[r2SCAN+rVV10] bare Pt(111), surface Pt atom (bonded to 9 Pt, and to N of the adsorbate; 0.1 Å above the adsorbate-free surface's top heavy atom; one of 3 alike) beside adsorbed atomic N, coverage 0.94 per nm²: minimum Pt–Pt bond length = 2.72 Å, length of the longest platinum–platinum bond = 2.94 Å, surface–adsorbate Pt–N bond length = 1.93 Å